Calculated properties

With LAK on r2SCAN geometries, we obtain for a Zn atom (bonded to 4 O; 3.99 Å from the defect) at an O vacancy holding one H (charge +1; as H on metal; the missing O was bonded to 1 Ga and 3 Zn; nearest metals Zn at 1.7 Å, Zn at 1.9 Å, Zn at 2.2 Å, Ga at 2.9 Å and Zn at 2.9 Å) in amorphous In-Ga-Zn oxide (In:Ga:Zn = 1:3:6) (remark: such values missed their lab check; a learned potential made the glass) a ⁶⁷Zn quadrupolar coupling constant C_Q of -17.9 MHz.
With LAK on r2SCAN geometries, we obtain for a Zn atom (bonded to 4 O at 1.96 to 2.04 Å) in amorphous mixed oxide of indium, gallium and zinc in the atomic proportions 3:1:1 (defect-free, quenched sample 4) (remark: such values missed their lab check; a learned potential made the glass) a ⁶⁷Zn quadrupolar coupling constant C_Q of 21.1 MHz.
Calculations on a Zn atom (bonded to 5 O; to 4 O without the defect; 2.62 Å from the defect) at interstitial H (charge +1; as a hydroxyl; nearest metals Ga at 2.4 Å, Ga at 2.6 Å, Zn at 2.6 Å, Zn at 2.9 Å and Ga at 3.0 Å) in low-density a-InGaZnO4 (ρ = 5.53 g/cm³) with HSE06 on r2SCAN geometries (remark: such values missed their lab check; a learned potential made the glass) yield a ⁶⁷Zn quadrupolar coupling constant C_Q of -28.7 MHz.
Calculations on a Zn atom (bonded to 4 O; 3.67 Å from the defect) at an O vacancy holding two H (charge 0; as two H on metals; the missing O was bonded to 1 In, 1 Ga and 1 Zn; nearest metals Zn at 1.5 Å, Ga at 2.0 Å, In at 2.2 Å, Ga at 2.8 Å and Zn at 3.7 Å) in amorphous mixed oxide of indium, gallium and zinc in the atomic proportions 2:1:1 with HSE06 on r2SCAN geometries (remark: such values missed their lab check; a learned potential made the glass) yield a ⁶⁷Zn quadrupolar coupling constant C_Q of 25.8 MHz.
With LAK on r2SCAN geometries, we obtain for a Zn atom (bonded to 4 O at 1.92 to 2.04 Å) in amorphous oxide of In and Zn in the atomic ratio 1:1 (defect-free, quenched sample 1) (remark: such values missed their lab check; a learned potential made the glass) a ⁶⁷Zn quadrupolar coupling constant C_Q of 18.7 MHz.
Calculations on a Zn atom (bonded to 4 O at 1.93 to 2.21 Å) in amorphous oxide of Ga and Zn in the atomic ratio 1:1 (defect-free, quenched sample 1) with LAK on r2SCAN geometries (remark: such values missed their lab check; a learned potential made the glass; the sign means little, as η is near 1) yield a ⁶⁷Zn quadrupolar coupling constant C_Q of 29.7 MHz.
With LAK on r2SCAN geometries, we obtain for a Zn atom (with a share of the trapped electrons; neighbours O at 1.99, 1.99 and 2.01 Å; nearest metal Zn at 2.64 Å; 1.71 Å from the defect) at an O vacancy (charge 0; the missing O was bonded to 4 Zn; nearest metals Zn at 1.7 Å, Zn at 1.8 Å, Zn at 2.0 Å, Zn at 2.1 Å and Zn at 2.8 Å) in amorphous mixed oxide of indium, gallium and zinc in the atomic proportions 1:1:4 (remark: such values missed their lab check; a learned potential made the glass) a ⁶⁷Zn quadrupolar coupling constant C_Q of -5.3 MHz and a quadrupolar asymmetry of 0.85.
With DFT-r2SCAN, we obtain for a Zn atom (bonded to 4 O at 1.96 to 2.02 Å) in amorphous mixed oxide of indium, gallium and zinc in the atomic proportions 3:1:2 (defect-free, quenched sample 5) (remark: such values missed their lab check; a learned potential made the glass) a ⁶⁷Zn quadrupolar coupling constant C_Q of 32.1 MHz and a quadrupolar asymmetry of 0.09.
With DFT-r2SCAN, we obtain for a Zn atom (bonded to 4 O; 2.94 Å from the defect) at interstitial H (charge -1; as H on metal; nearest metals Zn at 1.7 Å, Ga at 1.7 Å, Zn at 2.8 Å, Zn at 2.9 Å and Ga at 3.1 Å) in amorphous mixed oxide of indium, gallium and zinc in the atomic proportions 5:1:3 (remark: such values missed their lab check; a learned potential made the glass; usually not the lowest form at this charge; includes a lasting rearrangement of the glass) a ⁶⁷Zn quadrupolar coupling constant C_Q of -22.9 MHz and a quadrupolar asymmetry of 0.82.
With LAK on r2SCAN geometries, we obtain for a Zn atom (bonded to 4 O; 2.60 Å from the defect) at interstitial H (charge -1; as a hydroxyl; nearest metals Zn at 2.5 Å, Zn at 2.5 Å, Zn at 2.6 Å, Zn at 2.6 Å and In at 2.7 Å) in amorphous oxide of In and Zn in the atomic ratio 1:2 (remark: such values missed their lab check; a learned potential made the glass; it may ionize in a larger cell; metals trap two of the electrons, and in HSE06 such forms are almost never as stable as charge +1) a ⁶⁷Zn quadrupolar coupling constant C_Q of 36.0 MHz.
With DFT-r2SCAN, we obtain for a Zn atom (bonded to 4 O at 1.94 to 1.98 Å) (the lower in coupling of 2 such) in amorphous oxide of In and Zn in the atomic ratio 1:5 (defect-free, quenched sample 1) (remark: such values missed their lab check; a learned potential made the glass) a ⁶⁷Zn quadrupolar coupling constant C_Q of -11.3 MHz and a quadrupolar asymmetry of 0.33.
Calculations on a Zn atom (bonded to 4 O; to 5 O without the defect; 2.44 Å from the defect) at an O vacancy (charge +2; the missing O was bonded to 2 In, 1 Ga and 1 Zn; nearest metals Ga at 2.1 Å, Zn at 2.4 Å, In at 2.4 Å, In at 2.6 Å and Ga at 3.2 Å) in amorphous mixed oxide of indium, gallium and zinc in the atomic proportions 2:1:2 with DFT-r2SCAN (remark: such values missed their lab check; a learned potential made the glass) yield a ⁶⁷Zn quadrupolar coupling constant C_Q of 18.0 MHz and a quadrupolar asymmetry of 0.27.
Calculations on a Zn atom (bonded to 4 O; 2.99 Å from the defect) at an O vacancy (charge 0; the missing O was bonded to 2 In and 2 Zn; nearest metals Zn at 1.5 Å, In at 1.9 Å, In at 2.4 Å, Zn at 2.6 Å and Zn at 3.0 Å) in amorphous In-Zn oxide (In:Zn = 1:3) with DFT-r2SCAN (remark: such values missed their lab check; a learned potential made the glass; it may ionize in a larger cell; includes a lasting rearrangement of the glass) yield a ⁶⁷Zn quadrupolar coupling constant C_Q of -13.9 MHz and a quadrupolar asymmetry of 0.75.
Calculations on a Zn atom (bonded to 4 O; 2.50 Å from the defect) at interstitial H (charge +1; as a hydroxyl; nearest metals Ga at 2.3 Å, Zn at 2.5 Å, Zn at 2.9 Å, In at 3.0 Å and In at 3.1 Å) in amorphous mixed oxide of indium, gallium and zinc in the atomic proportions 2:2:1 with HSE06 on r2SCAN geometries (remark: such values missed their lab check; a learned potential made the glass; the sign means little, as η is near 1) yield a ⁶⁷Zn quadrupolar coupling constant C_Q of 12.8 MHz.
Calculations on a Zn atom (neighbours O at 1.93, 2.02 and 2.03 Å; H at 1.63 Å; nearest metal Zn at 2.88 Å; 1.63 Å from the defect) at interstitial H (charge -1; as H on metal; nearest metals Zn at 1.6 Å, In at 2.1 Å, In at 3.1 Å, In at 3.6 Å and Zn at 3.6 Å) in amorphous In-Zn oxide (In:Zn = 2:1) with LAK on r2SCAN geometries (remark: such values missed their lab check; a learned potential made the glass; usually not the lowest form at this charge) yield a ⁶⁷Zn quadrupolar coupling constant C_Q of 20.2 MHz and a quadrupolar asymmetry of 0.53.
Calculations on a Zn atom (bonded to 4 O at 1.95 to 2.00 Å) (the lower in coupling of 2 such) in amorphous mixed oxide of indium, gallium and zinc in the atomic proportions 5:1:6 (defect-free, quenched sample 1) with DFT-r2SCAN (remark: such values missed their lab check; a learned potential made the glass) yield a ⁶⁷Zn quadrupolar coupling constant C_Q of -7.7 MHz and a quadrupolar asymmetry of 0.73.
With HSE06 on r2SCAN geometries, we obtain for a Zn atom (bonded to 4 O; 3.34 Å from the defect) at an O vacancy holding two H (charge 0; as two H on metals; the missing O was bonded to 1 In, 1 Ga and 2 Zn; nearest metals In at 1.9 Å, Zn at 2.4 Å, Zn at 2.4 Å, Ga at 2.7 Å and Zn at 3.4 Å) in amorphous mixed oxide of indium, gallium and zinc in the atomic proportions 1:1:2 (remark: such values missed their lab check; a learned potential made the glass; includes a lasting rearrangement of the glass) a ⁶⁷Zn quadrupolar coupling constant C_Q of -21.1 MHz.
Calculations on a Zn atom (bonded to 4 O at 1.89 to 2.01 Å) in amorphous mixed oxide of indium, gallium and zinc in the atomic proportions 1:3:2 (defect-free, quenched sample 5) with DFT-r2SCAN (remark: such values missed their lab check; a learned potential made the glass) yield a ⁶⁷Zn quadrupolar coupling constant C_Q of 18.6 MHz and a quadrupolar asymmetry of 0.61.
With DFT-r2SCAN, we obtain for a Zn atom (bonded to 6 O at 1.98 to 2.38 Å) in amorphous mixed oxide of indium, gallium and zinc in the atomic proportions 2:1:3 (defect-free, quenched sample 2) (remark: such values missed their lab check; a learned potential made the glass) a ⁶⁷Zn quadrupolar coupling constant C_Q of 19.0 MHz and a quadrupolar asymmetry of 0.48.
Calculations on a Zn atom (bonded to 4 O at 1.94 to 2.15 Å) in amorphous In-Ga-Zn oxide (In:Ga:Zn = 10:1:1) (defect-free, quenched sample 2) with r2SCAN with semicore states (remark: such values missed their lab check; a learned potential made the glass) yield a ⁶⁷Zn quadrupolar coupling constant C_Q of 39.6 MHz.
With DFT-r2SCAN, we obtain for a Zn atom (neighbours O at 2.03, 2.06, 2.11 and 2.12 Å; H at 1.77 Å; nearest metal In at 2.99 Å; 1.77 Å from the defect) at interstitial H (charge -1; as H on metal; nearest metals Zn at 1.8 Å, In at 1.8 Å, In at 2.8 Å, Ga at 2.9 Å and In at 3.0 Å) in amorphous mixed oxide of indium, gallium and zinc in the atomic proportions 4:1:1 (remark: such values missed their lab check; a learned potential made the glass; usually not the lowest form at this charge) a ⁶⁷Zn quadrupolar coupling constant C_Q of 17.9 MHz and a quadrupolar asymmetry of 0.48.
With DFT-r2SCAN, we obtain for a Zn atom (neighbours O at 1.86, 1.92 and 1.95 Å; nearest metal Zn at 2.73 Å; 2.51 Å from the defect) at an O vacancy (charge +2; the missing O was bonded to 4 Zn; nearest metals Zn at 2.1 Å, Zn at 2.4 Å, Zn at 2.5 Å, Zn at 2.9 Å and Ga at 3.0 Å) in amorphous oxide of Ga and Zn in the atomic ratio 1:2 (remark: such values missed their lab check; a learned potential made the glass; includes a lasting rearrangement of the glass) a ⁶⁷Zn quadrupolar coupling constant C_Q of 47.5 MHz and a quadrupolar asymmetry of 0.44.
Calculations on a Zn atom (bonded to 4 O; 2.63 Å from the defect) at interstitial H (charge -1; as a hydroxyl; nearest metals Ga at 2.4 Å, Zn at 2.5 Å, Zn at 2.5 Å, Zn at 2.6 Å and Zn at 3.0 Å) in amorphous oxide of Ga and Zn in the atomic ratio 1:5 with LAK on r2SCAN geometries (remark: such values missed their lab check; a learned potential made the glass; it may ionize in a larger cell; metals trap two of the electrons, and in HSE06 such forms are almost never as stable as charge +1; includes a lasting rearrangement of the glass) yield a ⁶⁷Zn quadrupolar coupling constant C_Q of 10.4 MHz.